Calculated properties

| compound | symmetry | functional | remark | maximum zone-center phonon frequency (no LO-TO splitting) [cm⁻¹] |
|---|---|---|---|---|
| AgS₄ScZr | Imma, No. 74 | PET-OMAD-S (machine-learned potential) | without LO-TO splitting | 361 |
| Al4NSb3 | I-42m | MACE-MPA-0 (machine-learned potential) | without LO-TO splitting | 504 |